With r2SCAN+rVV10, we obtain for the reaction O-W(NtBu)2(NMe2)* + N2H4 → O-W(NtBu)2(NHNH2)* + HNMe2 (co-reactant's ligand exchange; following O-H* + W(NtBu)2(NMe2)2 → O-W(NtBu)2(NMe2)* + HNMe2; the grafted W is bonded to one O of the surface) on α-cristobalite SiO2(101) with 4.9 single silanols per nm² (1.63 nm² cell) a newly formed W–N bond distance in the final state of 1.94 Å.